- amorphous In-Ga-Zn oxide (In:Ga:Zn = 5:1:3), Zn atom (bonded to 5 O; 3.52 Å from the defect) at an O vacancy (charge +2; the missing O was bonded to 3 In; nearest metals In at 2.1 Å, In at 2.4 Å, In at 2.5 Å, Ga at 3.1 Å and Zn at 3.5 Å): HSE06 on r²SCAN geometries (remark: such values missed their lab check; a learned potential made the glass) quadrupole coupling C_Q of ⁶⁷Zn 20.0 MHz
- a-InGaZnO4 at a low density of 5.24 g/cm³, Zn atom (bonded to 4 O; 3.35 Å from the defect) at an O vacancy (charge +2; the missing O was bonded to 1 In, 1 Ga and 1 Zn; nearest metals Zn at 2.2 Å, Ga at 3.0 Å, Zn at 3.4 Å, In at 3.4 Å and Zn at 3.4 Å): HSE06 on r²SCAN geometries (remark: such values missed their lab check; a learned potential made the glass; the structure isn't a minimum in HSE06; includes a lasting rearrangement of the glass) quadrupole coupling C_Q of ⁶⁷Zn 22.1 MHz
- amorphous In-Ga-Zn oxide (In:Ga:Zn = 2:3:1), Zn atom (bonded to 4 O; to 5 O without the defect; 3.38 Å from the defect) at an O vacancy (charge 0; the missing O was bonded to 2 In and 1 Ga; nearest metals In at 2.2 Å, In at 2.3 Å, Ga at 2.9 Å, In at 3.0 Å and Zn at 3.4 Å): HSE06 on r²SCAN geometries (remark: such values missed their lab check; a learned potential made the glass; it may ionize in a larger cell) quadrupole coupling C_Q of ⁶⁷Zn -22.0 MHz
- amorphous multicomponent oxide with In, Ga and Zn cations in a mole ratio of 1:3:2, Zn atom (bonded to 4 O; 3.98 Å from the defect) at an O vacancy holding one H (charge -1; as H on metal; the missing O was bonded to 1 In, 1 Ga and 1 Zn; nearest metals Zn at 1.5 Å, Ga at 1.6 Å, In at 2.4 Å, Ga at 3.1 Å and Zn at 3.3 Å): HSE06 on r²SCAN geometries (remark: such values missed their lab check; a learned potential made the glass; the structure isn't a minimum in HSE06; metals trap two of the electrons, and in HSE06 such forms are almost never as stable as charge +1) quadrupole coupling C_Q of ⁶⁷Zn 13.2 MHz
- amorphous Ga-Zn oxide (Ga:Zn = 1:5), Zn atom (neighbours O at 1.92, 1.95, 1.95 and 2.18 Å; nearest metal Zn at 2.84 Å; 3.42 Å from the defect) at an O vacancy (charge +2; the missing O was bonded to 4 Zn; nearest metals Zn at 2.3 Å, Zn at 2.7 Å, Zn at 2.8 Å, Zn at 3.4 Å and Zn at 3.7 Å): HSE06 on r²SCAN geometries (remark: such values missed their lab check; a learned potential made the glass) quadrupole coupling C_Q of ⁶⁷Zn 29.0 MHz, field-gradient asymmetry η 0.09
- amorphous In-Ga-Zn oxide (In:Ga:Zn = 4:1:1), Zn atom (bonded to 4 O at 1.94 to 2.08 Å), defect-free, quenched sample 3: HSE06 on r²SCAN geometries (remark: such values missed their lab check; a learned potential made the glass) quadrupole coupling C_Q of ⁶⁷Zn 14.9 MHz
- amorphous multicomponent oxide with In, Ga and Zn cations in a mole ratio of 5:1:6, Zn atom (bonded to 5 O; to 4 O without the defect; 3.64 Å from the defect) at an O vacancy (charge +2; the missing O was bonded to 1 In and 3 Zn; nearest metals Zn at 2.0 Å, In at 2.3 Å, Zn at 2.4 Å, Zn at 2.5 Å and In at 3.6 Å): HSE06 on r²SCAN geometries (remark: such values missed their lab check; a learned potential made the glass) quadrupole coupling C_Q of ⁶⁷Zn 14.8 MHz
- amorphous In-Ga-Zn oxide (In:Ga:Zn = 1:1:2), Zn atom (bonded to 4 O at 1.94 to 2.05 Å), defect-free, quenched sample 4: r²SCAN (remark: such values missed their lab check; a learned potential made the glass) quadrupole coupling C_Q of ⁶⁷Zn 18.5 MHz, field-gradient asymmetry η 0.71